Simulation summary

Pd4Ag5Sn3 [P3m1, No. 156], Li dopant on an Ag site (LiAg) (site 2 of 5), 1 in 20; r2SCAN meta-GGA; lattice parameter along the a axis 3.119 angstrom; lattice constant c 26.23 angstrom; average distance from the impurity site to the 12 nearest atoms 3.028 angstrom; atomic volume change ΔΩ/Ω0 -0.011 %
Ag2HgGeSe2Te2 [Fmm2], (110) surface, 6.1 Å film; DFT (PBEsol) (remark: doubtful: the cells may differ in a second way, such as a distortion that only some of them made, so their differences needn't come from the stated change); surface energy per unit area 0.37 J/m^2